Crystal	Symmetry	Method	Result
PtPd2MnO6	Cmmm, No. 65	PBEsol	average volume per atom 11 Å³/atom
Zn5Y	P6/mmm, No. 191	PBEsol	bulk resistivity at room temperature 19 μΩ·cm